Simulation summary

aluminum and tantalum co-doped tetragonal-phase Hf0.5Zr0.5O2 (P42/nmc), at 6.25% and 6.25% of cation sites, respectively, film constrained in plane to the (001) net of the polar phase, biaxially strained by 0%, own lowest-energy orientation, alloy modeled by one Hf14Zr14Al2Ta2O64 SQS by r2SCAN+rVV10 (remark: the tetragonal cell is distorted, and is tetragonal only on average) → effective coordination number of Ta 5.9, mean bond length of Ta 2.002 Å, effective coordination number of O 3.0, mean bond length of O 2.090 Å
yttrium and tantalum co-doped tetragonal-phase Hf0.5Zr0.5O2 (P42/nmc), at 6.25% and 6.25% of cation sites, respectively, film constrained in plane to the (001) net of the polar phase, biaxially strained by -2%, own lowest-energy orientation, alloy modeled by one Hf14Zr14Y2Ta2O64 SQS by r2SCAN+rVV10 → effective coordination number of Ta 4.5, mean bond length of Ta 1.936 Å